Simulation summary

barium thiocyanate [C2/c, No. 15] was studied in r2SCAN, where its centre of the most intense infrared absorption band equals 2098 cm⁻¹, its IR intensity of the most intense mode equals 1461 km/mol, its IR intensity summed over all modes equals 2964 km/mol and its maximum polar-mode LO frequency ωLO equals 2130 cm⁻¹.
NaCa4(BO3)3 [Ama2] was studied in r2SCAN, where its centre of the most intense infrared absorption band equals 1270 cm⁻¹, its IR intensity of the most intense mode equals 2876 km/mol, its IR intensity summed over all modes equals 12057 km/mol and its maximum polar-mode LO frequency ωLO equals 1378 cm⁻¹.
Be2SnGeP4 [I-4] was studied in r2SCAN, where its centre of the most intense infrared absorption band equals 555 cm⁻¹, its IR intensity of the most intense mode equals 815 km/mol, its IR intensity summed over all modes equals 2278 km/mol and its maximum polar-mode LO frequency ωLO equals 609 cm⁻¹.
Within r2SCAN and HSE06, CuZnV2O7 [C2, No. 5] is found to have a centre of the most intense infrared absorption band of 675 cm⁻¹, an IR intensity of the most intense mode of 3005 km/mol, an IR intensity summed over all modes of 10977 km/mol and a maximum polar-mode LO frequency ωLO of 1011 cm⁻¹.